DFT results

Sc<sub>4</sub>GaC<sub>2</sub>As [P-6m2] by r2SCAN meta-GGA -> ε′(633 nm) -1.4, imaginary part of the relative permittivity at 633 nm 14